First-principles data

Sb substituting for Zn in zinc indium gallium oxide ZnInGaO<sub>4</sub> [R3m] (Δμ<sub>i</sub> = 0 for all elements, relative to the elemental phases) was studied in HSE06 hybrid DFT (remark: not checked against measurements), where its formation energy with the Fermi level at midgap equals -0.11 eV, its favored charge state for the Fermi level at the gap center equals 3 e, its defect formation energy at the valence band maximum (q = +3) equals -4.66 eV and its defect formation energy at the valence band maximum (q = +1) equals 0.02 eV.
Within r2SCAN with HSE06 band edges, interstitial Na in normal spinel MgAl<sub>2</sub>O<sub>4</sub> (Δμ<sub>i</sub> = 0 for all elements, relative to the elemental phases) (remark: a lower state may be missing; not checked against measurements) is found to have a formation energy with the Fermi level at midgap of 2.20 eV and a favored charge state for the Fermi level at the gap center of 1 e.
Cd substituting for Zr in zirconium oxide ZrO<sub>2</sub> [P4<sub>2</sub>/nmc] (Δμ<sub>i</sub> = 0 for all elements, relative to the elemental phases) was studied in HSE06 hybrid DFT (remark: a hybrid suits this metal reservoir poorly; not checked against measurements), where its formation energy with the Fermi level at midgap equals 8.00 eV, its favored charge state for the Fermi level at the gap center equals -2 e, its defect formation energy at the valence band maximum (q = 0) equals 10.70 eV and its defect formation energy at the valence band maximum (q = -2) equals 13.74 eV.
Within rev-vdW-DF2 with HSE06 band edges, Si substituting for S in 2H-WS<sub>2</sub> (Δμ<sub>i</sub> = 0 for all elements, relative to the elemental phases) (remark: not checked against measurements) is found to have a formation energy with the Fermi level at midgap of 3.17 eV and a favored charge state for the Fermi level at the gap center of -1 e.
Mo substituting for Ga in gallium phosphide GaP (Δμ<sub>i</sub> = 0 for all elements, relative to the elemental phases) was studied in r2SCAN with HSE06 band edges (remark: not checked against measurements), where its formation energy with the Fermi level at midgap equals 2.32 eV and its favored charge state for the Fermi level at the gap center equals 0.00 e.
Cd substituting for Si in ordered Ge<sub>0.25</sub>Si<sub>0.75</sub> [P-4m2] (chemically ordered alloy, 2g lattice site, coordination shell of 2 Si and 2 Ge with mean radius 2.38 Å, atoms exchanged with the pure elemental phases) was studied in rev-vdW-DF2 with HSE06 band edges (remark: not checked against measurements), where its formation energy with the Fermi level at midgap equals 2.19 eV and its favored charge state for the Fermi level at the gap center equals -1 e.
Within r2SCAN with HSE06 band edges, interstitial H in ordered Sc<sub>0.125</sub>Al<sub>0.875</sub>N [Cm] (ordered structure, atoms exchanged with the bulk elements) (remark: a lower state may be missing; not checked against measurements) is found to have a formation energy with the Fermi level at midgap of 0.85 eV and a favored charge state for the Fermi level at the gap center of 1 e.
Within r2SCAN with HSE06 band edges, Hf substituting for Si in Si<sub>2</sub>ON<sub>2</sub> [Cmc2<sub>1</sub>] (Δμ<sub>i</sub> = 0 for all elements, relative to the elemental phases) (remark: not converged with the cell's size; not checked against measurements) is found to have a formation energy with the Fermi level at midgap of 0.25 eV and a favored charge state for the Fermi level at the gap center of 0.00 e.
Within HSE06 hybrid DFT, As substituting for Al in Al<sub>7</sub>BN<sub>8</sub> [Cm] (ordered alloy, Wyckoff position 4b coordinated by 4 N atoms at 1.90 Å on average, using elemental reservoirs) (remark: not checked against measurements) is found to have a formation energy with the Fermi level at midgap of 4.57 eV, a favored charge state for the Fermi level at the gap center of 2 e, a defect formation energy at the valence band maximum (q = +2) of -0.49 eV, a defect formation energy at the valence band maximum (q = 0) of 5.78 eV and a defect formation energy at the valence band maximum (q = -2) of 14.23 eV.
Interstitial N in ferroelectric LiTaO3 [R3c] (with the pure elements as reservoirs) was studied in r2SCAN with HSE06 band edges (remark: a lower state may be missing; not checked against measurements), where its formation energy with the Fermi level at midgap equals 4.42 eV and its favored charge state for the Fermi level at the gap center equals 0.00 e.
Pd substituting for Mo in 2H-MoS<sub>2</sub> (Δμ<sub>i</sub> = 0 for all elements, relative to the elemental phases) was studied in rev-vdW-DF2 with HSE06 band edges (remark: a lower state may be missing; not checked against measurements), where its formation energy with the Fermi level at midgap equals 4.92 eV and its favored charge state for the Fermi level at the gap center equals -1 e.
Sn substituting for Ga in gallium arsenide GaAs (Δμ<sub>i</sub> = 0 for all elements, relative to the elemental phases) was studied in HSE06 hybrid DFT (remark: not checked against measurements), where its formation energy with the Fermi level at midgap equals 1.01 eV, its favored charge state for the Fermi level at the gap center equals 1 e and its defect formation energy at the valence band maximum (q = +1) equals 0.33 eV.
Interstitial Co in ZnTe [F-43m] (with the pure elements as reservoirs) was studied in r2SCAN+rVV10 with HSE06 band edges (remark: a lower state may be missing; not checked against measurements), where its formation energy with the Fermi level at midgap equals 2.02 eV and its favored charge state for the Fermi level at the gap center equals 1 e.
As substituting for N in yttrium aluminum nitride YAl<sub>3</sub>N<sub>4</sub> [Cm] (ordered compound, not a random alloy, Wyckoff site 2a, 4 × Al at d<sub>avg</sub> = 2.02 Å, Δμ<sub>i</sub> = 0 for every element i (relative to the pure element)) was studied in r2SCAN with HSE06 band edges (remark: a lower state may be missing; not checked against measurements), where its formation energy with the Fermi level at midgap equals 1.33 eV and its favored charge state for the Fermi level at the gap center equals 0.00 e.
Interstitial H in zinc-blende CdS [F-43m] (Δμ<sub>i</sub> = 0 for all elements, relative to the elemental phases) was studied in r2SCAN with HSE06 band edges (remark: not checked against measurements), where its formation energy with the Fermi level at midgap equals 0.49 eV and its favored charge state for the Fermi level at the gap center equals 1 e.
Interstitial As in gallium antimonide GaSb (Δμ<sub>i</sub> = 0 for all elements, relative to the elemental phases) was studied in rev-vdW-DF2 with HSE06 band edges (remark: an unsure finite-size correction; a lower state may be missing; not checked against measurements), where its formation energy with the Fermi level at midgap equals 2.64 eV and its favored charge state for the Fermi level at the gap center equals 1 e.
Within rev-vdW-DF2 with HSE06 band edges, interstitial F in magnesium oxide MgO (Δμ<sub>i</sub> = 0 for all elements, relative to the elemental phases) (remark: a lower state may be missing; not checked against measurements) is found to have a formation energy with the Fermi level at midgap of 1.67 eV and a favored charge state for the Fermi level at the gap center of -1 e.
Within HSE06 hybrid DFT, interstitial Cr in alpha-Si<sub>3</sub>N<sub>4</sub> [P31c] (Δμ<sub>i</sub> = 0 for all elements, relative to the elemental phases) (remark: a lower state may be missing; a hybrid suits this metal reservoir poorly; not checked against measurements) is found to have a formation energy with the Fermi level at midgap of 2.25 eV, a favored charge state for the Fermi level at the gap center of 1 e, a defect formation energy at the valence band maximum (q = +2) of -2.84 eV, a defect formation energy at the valence band maximum (q = +1) of -0.82 eV and a defect formation energy at the valence band maximum (q = -3) of 19.67 eV.
Within HSE06 hybrid DFT, Y substituting for Sr in cubic SrTiO<sub>3</sub> (Δμ<sub>i</sub> = 0 for all elements, relative to the elemental phases) (remark: a hybrid suits this metal reservoir poorly; not checked against measurements) is found to have a formation energy with the Fermi level at midgap of -2.15 eV, a favored charge state for the Fermi level at the gap center of 1 e and a defect formation energy at the valence band maximum (q = +1) of -3.81 eV.
Interstitial Ni in trigonal Te [P3<sub>1</sub>21] (Δμ<sub>i</sub> = 0 for all elements, relative to the elemental phases) was studied in HSE06 hybrid DFT (remark: an unsure finite-size correction; a lower state may be missing; a hybrid suits this metal reservoir poorly; not checked against measurements), where its formation energy with the Fermi level at midgap equals 0.36 eV, its favored charge state for the Fermi level at the gap center equals 1 e, its defect formation energy at the valence band maximum (q = +1) equals 0.00 eV and its defect formation energy at the valence band maximum (q = 0) equals 0.49 eV.
Within rev-vdW-DF2 with HSE06 band edges, interstitial Fe in alpha-Al<sub>2</sub>O<sub>3</sub> (Δμ<sub>i</sub> = 0 for all elements, relative to the elemental phases) (remark: a lower state may be missing; not checked against measurements) is found to have a formation energy with the Fermi level at midgap of 5.64 eV and a favored charge state for the Fermi level at the gap center of 2 e.
Interstitial Ti in zinc-blende InP [F-43m] (with the pure elements as reservoirs) was studied in HSE06 hybrid DFT (remark: a lower state may be missing; a hybrid suits this metal reservoir poorly; not checked against measurements), where its formation energy with the Fermi level at midgap equals 0.74 eV, its favored charge state for the Fermi level at the gap center equals 2 e, its defect formation energy at the valence band maximum (q = +4) equals -1.21 eV, its defect formation energy at the valence band maximum (q = +3) equals -1.08 eV, its defect formation energy at the valence band maximum (q = +2) equals -0.67 eV and its defect formation energy at the valence band maximum (q = +1) equals 0.54 eV.
Within HSE06 hybrid DFT, Rh substituting for Si in 4H-SiC (at the 2b position with 4 carbon neighbors averaging 1.89 Å away, atoms exchanged with the elements in their pure form) (remark: a hybrid suits this metal reservoir poorly; not checked against measurements) is found to have a formation energy with the Fermi level at midgap of 4.34 eV, a favored charge state for the Fermi level at the gap center of 1 e, a defect formation energy at the valence band maximum (q = +1) of 2.77 eV, a defect formation energy at the valence band maximum (q = 0) of 4.35 eV, a defect formation energy at the valence band maximum (q = -1) of 6.50 eV and a defect formation energy at the valence band maximum (q = -2) of 9.13 eV.
N on a lattice site in Si (Δμ<sub>i</sub> = 0 for all elements, relative to the elemental phases) was studied in rev-vdW-DF2 with HSE06 band edges (remark: not checked against measurements), where its formation energy with the Fermi level at midgap equals 1.32 eV and its favored charge state for the Fermi level at the gap center equals 0.00 e.